DFT results

| Compound | Space group | System | Method | Remark | Result | observed |
|---|---|---|---|---|---|---|
| Cl1 Cr1 O1 | - | 2D form, uniaxial strain of -0.5% in the sheet plane, transverse to the shortest primitive vector | LAK | - | highest spin moment of any atom 2.911 Bohr magnetons | - |
| SrCaSiO4 | Cmcm | - | LDA | doubtful: it includes the strain energy of another functional's geometry | ΔHf -3.25 eV per atom | - |
| Al2 Fe1 Ir2 Pd1 Ti2 | P-4m2 | - | WC | - | magnetization M 0.07 μ_B/atom | - |
| Co2 Fe1 Sn1 | P4/mmm | +1.6% biaxial strain parallel to (001), zero out-of-plane strain | PBEsol | - | mean density of states in a window of roughly ±0.2 eV centred on EF 0.859 states/eV per atom; mean magnitude of the group velocity on the Fermi surface 2.539 10⁵ m/s; spin polarisation of the electronic states near the Fermi level -52.06 %; highest spin moment of any atom 2.849 Bohr magnetons; average in-plane stress (tensile positive) 5.095 GPa | - |
| tetragonal tungsten bronze K0.6Li0.4NbO3 | P4/mbm | biaxially strained by +3% in the (110) plane | HISS | - | theoretical band gap 3.58 eV | unstrained K0.6Li0.4NbO3 (P4bm): band gap 3.2 eV (298 K) |
| Mn4FePtNi4 | P4mm | +1.6% biaxial strain in the (001) plane, other dimensions held | HISS | - | magnetization M 2.37 μ_B/atom | - |
| Pb2 Sb1 Se1 Te2 | Pm | - | rVV10 | without LO-TO splitting | highest phonon wavenumber at q = 0 (without LO–TO splitting) 161 cm^-1 | - |
| Cd2 O6 Sn3 Zn1 | P4mm | at p = 2 GPa | rev-vdW-DF2 | - | V/N 16.1 Å^3/atom | - |
| Ca8 Ir1 | Fm-3m | - | PET-OMat-S (machine-learned potential) | - | lowest q = 0 optical phonon frequency ν_opt (minus sign if imaginary) 58.34 cm^-1 | - |
| Sr2PtPd3Ga4 | P-4m2 | - | mBEEF | doubtful: it includes the strain energy of another functional's geometry | ΔHf -0.87 eV per atom | - |
| O8 Pb1 Sr1 W2 | I-4 | - | HSE06 | - | a 5.481 Å; c-axis length 12.06 Å; volumetric mass density 7.247 g/cm3; mean distance to the closest neighbouring atom 1.923 Å | - |
| Cd1 Se1 | R3m | - | r2SCAN | - | volumetric mass density 5.494 g/cm3; mean distance to the closest neighbouring atom 2.658 Å; a 4.342 Å; c-axis length 42.51 Å; Cd-site bond length averaged over the 4 nearest neighbours 2.658 Å | Cd1 Se1 (wurtzite, P63mc): density 5.6738 g/cm³ (298 K, X-ray density) |